First-principles data

| formula | space group | theory | calculated band gap [eV] |
|---|---|---|---|
| CdHg2C3N6 | C2/m | B1WC | 2.08 |
| PdCu2Sn4 | R-3m | DFT (LDA) | 0.00 |